Calculated properties

CaIrIn4 in Pmma | HSE06 + spin-orbit coupling | intrinsic electrical conductivity in the a direction divided by the relaxation time at 300 K: 160 ×10¹⁸ per Ω m s | intrinsic electrical conductivity in the a direction divided by the relaxation time at 600 K: 160 ×10¹⁸ per Ω m s | intrinsic electrical conductivity in the a direction divided by the relaxation time at 900 K: 160 ×10¹⁸ per Ω m s | intrinsic b-axis conductivity normalised by the relaxation time τ at 300 K: 410 ×10¹⁸ per Ω m s | intrinsic b-axis conductivity normalised by the relaxation time τ at 600 K: 400 ×10¹⁸ per Ω m s | intrinsic b-axis conductivity normalised by the relaxation time τ at 900 K: 400 ×10¹⁸ per Ω m s